First-principles data

When AuScO2 (P63/mmc) is calculated with r2SCAN meta-GGA, the formation enthalpy is -2.4 eV/atom.

When the (201) surface plane of SrAu3Ge (strontium gold germanide) (P4/nmm, No. 129) is calculated with r2SCAN meta-GGA, the E_vac − E_F is 3.8 eV.

When the (031) surface plane of Pt3Si (platinum silicide) (Pnma, No. 62) is calculated with r2SCAN meta-GGA, the E_vac − E_F is 5.3 eV.

When CuMn2F9 (copper manganese fluoride) (P-3m1, No. 164) is calculated with r2SCAN+U, the volume per atom is 14 Å³ per atom.